Compound	Space group	System	Theory	Result
monoclinic MgAsTe₂Br	No. 12	-	HSE	mean separation ⟨d⟩ between arsenic and its 5 closest neighbors 2.898 Å
orthorhombic Mg₅Sc₆Al	No. 65	Ag substitutional on Mg (Ag_Mg) (next to 6 Mg and 8 Sc), 1 out of 15	GGA-PBEsol	electronic DOS in a window of about ±0.4 eV centered on the Fermi energy 0.966 states/eV per atom